{"compound": "Si solute at the Σ3 (112)[1-10] STGB in fcc Al", "system": "1 solute atom per 0.78 nm²", "method": "r2SCAN", "remark": "this method missed its lab check", "lowest segregation energy, referenced to a substitutional site in bulk Al (negative values favour segregation) [eV]": -0.22}